Calculations on Nb4Mn6ZnGa (space group P-3m1) (double counting: fixed, bands: r2scan, kelvin: 600) with r2SCAN+DMFT at 600 K with a fixed double counting yield a magnetic-ion contribution to the states at the poorer edge of the DMFT gap (0 if there is no gap or a wide band sets it) of 0.00 %.

With r²SCAN, we obtain for Co<sub>3</sub>GaGe<sub>3</sub> (space group F222) a crystal density of 8.04 g/cc, an energy relative to competing phases of 84 meV per atom, a cohesive energy of the solid of 4.13 eV atom⁻¹ and a DOS at E<sub>F</sub> of 0.07 per eV per atom.

Calculations on Pd<sub>2</sub>Te (space group Ama2) with r2SCAN+rVV10 yield a formation enthalpy of -0.3 eV atom⁻¹.

With r²SCAN, we obtain for ScMo<sub>3</sub>Mn<sub>8</sub>Al<sub>6</sub>C<sub>6</sub> (space group Cm) (remark: the magnetic order is undecided) a largest atomic magnetic moment of 2.50 μ_B, a saturation magnetization of 0.00 T, an abs(P(E<sub>F</sub>)) of 0.00 % and an energy of the lowest non-ferromagnetic order relative to the ferromagnetic state of -21 meV per magnetic atom.

With r²SCAN, we obtain for the Sr<sub>2</sub>CoN<sub>2</sub> (110) surface (space group I4/mmm) a surface energy per unit area of 0.6 J/m².

Calculations on CaCuMn<sub>2</sub>Tc<sub>4</sub>O<sub>12</sub> (space group Immm) with r2SCAN+U yield a volume of 11 Å3/atom.

With HSE06, we obtain for NaRuO<sub>3</sub> (space group R-3) a calculated VBM–CBM gap of 2.3 eV.

Calculations on SrCrTiO<sub>6</sub> (space group P-1) (NM calculation) with r²SCAN yield a crystal density of 3.80 g/cc and a cohesive energy of the solid of 5.75 eV atom⁻¹.

Calculations on FeHfZrS<sub>5</sub> (space group C2/m) with r2SCAN+rVV10 yield a calculated minimum direct band gap of 0.25 eV.

Calculations on MnSb<sub>2</sub>Se<sub>5</sub> (space group P2<sub>1</sub>/c) with r2SCAN+rVV10 (remark: the magnetic order is undecided) yield a magnetization M of 0.4 μB per atom.

With r²SCAN, we obtain for the (112) surface of Cs2SbCl6 (space group I41/amd) a surface energy per unit area of 0.1 J/m².

With r²SCAN, we obtain for In<sub>2</sub>Ga<sub>4</sub>O<sub>9</sub> (space group P-3c1) a bulk modulus K of 211 GPa.

Calculations on BiVSiO<sub>6</sub> (space group P1) with r2SCAN+rVV10 yield a formation enthalpy of -2.4 eV atom⁻¹.

Calculations on ScIn(BO<sub>3</sub>)<sub>2</sub> (space group R-3) with r²SCAN yield a magnetization M of 0.0 μB per atom.

Calculations on SrTi<sub>2</sub>H<sub>6</sub> (space group P-1) with r²SCAN yield a volume of 11 Å3/atom.

With r²SCAN, we obtain for Ga<sub>2</sub>O (space group Pca2<sub>1</sub>) a volume of 16 Å3/atom.